Calculated properties

r²SCAN predicts that a vanadium dopant on an Au site in fluorite-type In2Au (1 in 8) has a lattice parameter a of 6.576 Å, a mean distance between the dopant and its 8 nearest neighbours of 2.831 Å and a relative change in volume per atom of 0.103 %.
r²SCAN+D3(BJ) gives a Ga dopant on a Hf site in CdI2-type hafnium(IV) selenide (25% Ga) a lattice parameter a of 3.724 Å, a lattice constant c of 6.061 Å, a mean distance between the dopant and its 6 nearest neighbours of 2.618 Å and a relative change in volume per atom of -3.141 %.
r²SCAN gives Mn substituting for Zn in LiNbO3-type ZnTiO3 [R3c] (12.5% Mn) a lattice parameter a of 5.103 Å, a lattice constant c of 13.76 Å, a mean distance between the dopant and its 6 nearest neighbours of 2.153 Å and a relative change in volume per atom of 0.492 %.
r²SCAN predicts that a Sb dopant on a Se site in ZnBe3S3Se [R3m] (1 in 4) has a lattice parameter a of 3.576 Å, a lattice constant c of 36.07 Å, a mean distance between the dopant and its 4 nearest neighbours of 2.446 Å and a relative change in volume per atom of 1.288 %.
r²SCAN gives a P dopant on a B site (site 1 of 5) in magnesium heptaboride (MgB7) [C2/m] (1 in 56) a lattice parameter a of 10.06 Å, a b of 10.55 Å, a lattice constant c of 5.967 Å, a mean distance between the dopant and its 6 nearest neighbours of 1.996 Å and a relative change in volume per atom of 1.629 %.
r²SCAN+rVV10 gives Fe substituting for Ni in NiC2N2S2 [C2/m] (1 in 4) a lattice parameter a of 10.38 Å, a b of 3.594 Å, a lattice constant c of 6.052 Å, a mean distance between the dopant and its 2 nearest neighbours of 1.865 Å and a relative change in volume per atom of -0.570 %.
r²SCAN gives a Si dopant on a P site in Ga3CuP2Se2 [P-4m2] (25% Si) a lattice parameter a of 3.896 Å, a lattice constant c of 11.22 Å, a mean distance between the dopant and its 4 nearest neighbours of 2.364 Å and a relative change in volume per atom of 1.305 %.
r²SCAN gives K6AsBi [P-6m2] a lattice parameter a of 5.995 Å, a lattice constant c of 10.60 Å, a crystal density of 2.608 g/cm^3, a nearest-neighbor distance averaged over all atoms of 3.434 Å and a smallest interatomic separation of 3.416 Å.